How well do first-principles methods describe Y3Rh (Pnma)?

Band gap. Calculations give 0.00 eV with r2SCAN, 0.00 eV with PBEsol, 0.00 eV with PBE, 0.00 eV with r2SCAN+D4 and 0.00 eV with mTASK. In the lab it is 0 eV (a metal, no gap).